At the r2SCAN+rVV10 level, RbHgCl3 in C2/m shows a mean electron effective mass of 0.58 m_e. According to DFT (r2SCAN), green phase BaCuLu$_2$O$_5$ has a mean electron effective mass of 12.00 m_e. According to r2SCAN+rVV10, C$_{15}$H$_{19}$ClO$_3$ in P$\bar{1}$, #2 has a mean electron effective mass of 12.00 m_e. At the r2SCAN+rVV10 level, Li$_2$O$_3$Po in Cmme, #67 shows a mean electron effective mass of 1.10 m_e. According to DFT (r2SCAN), NaPdGaO4 in Imma has a mean electron effective mass of 0.80 m_e. According to DFT (r2SCAN), Sr2OsO6 in P21/c has a mean electron effective mass of 1.80 m_e. At the r2SCAN+U level, Fe$_3$Li$_2$O$_8$Sb in P6$_3$mc, #186 shows a mean electron effective mass of 3.90 m_e. At the DFT (r2SCAN) level, CaF$_4$Mg in C2/c, #15 shows a mean electron effective mass of 0.58 m_e. According to DFT (r2SCAN), AsFr$_2$NaO$_4$ in P2$_1$/m, #11 has a mean electron effective mass of 0.34 m_e. According to DFT (r2SCAN), P$_{14}$Sr$_3$ in P2$_1$/c, #14 has a mean electron effective mass of 1.10 m_e. According to r2SCAN+rVV10, C$_8$H$_9$BF$_5$NS in P$\bar{1}$, #2 has a mean electron effective mass of 1.30 m_e. At the DFT (r2SCAN) level, EuO$_4$PRb in Pnma, #62 shows a mean electron effective mass of 0.47 m_e.